Calculated properties

Crystal & Case & Functional & Remark & Change in the electrostatic potential step (vacuum above minus below) [mV] & Switchable 2D polarization (half the magnitude of the change in the vertical dipole per area) [pC/m] \\
\hline
bilayer of GaSe-type Ga2SeTe (Se-Ga-Ga-Te from the bottom) on SnSe2 sliding from AbC AbbA to AbC BccB stacking & sites lettered from the bottom, anions in capitals, strained to a common lattice & optB86b-vdW & not checked against measurements; rough, as the gap is nearly or fully closed & 38.0 & 0.168 \\
PtSSe(S-Pt-Se)/SnS$_2$ on sliding AbC AcB → AbC BaC, PtSSe on top and its atoms listed from the bottom & sites lettered from the bottom, anions in capitals, strained to a common lattice & HSE06-D3(BJ) on r²SCAN+rVV10 geometries & not checked against measurements & -134.3 & 0.594 \\